{"formula": "Y3C2", "sg": "R-3m", "case": "(11-20) face, 9.0 Å slab", "xc": "DFT (PBEsol)", "density of states within about 0.2 eV of the Fermi level [states/eV per atom]": 0.447}
{"formula": "HfZrSi2", "sg": "Amm2", "case": "As substituting for Si (next to 4 Hf, 2 Si and 3 Zr), 1 in 12", "xc": "optB88-vdW", "density of states within about 0.4 eV of the Fermi level [states/eV per atom]": 0.371}
{"formula": "samarium oxyfluoride", "sg": "Pnma", "xc": "DFT (PBEsol)", "calculated band gap [eV]": 0.00}
{"formula": "CaZnGe", "sg": "P6_3/mmc", "case": "copper at the zinc position, on 1 of 8 sublattice sites", "xc": "DFT-LDA", "density of states within about 0.4 eV of the Fermi level [states/eV per atom]": 0.251}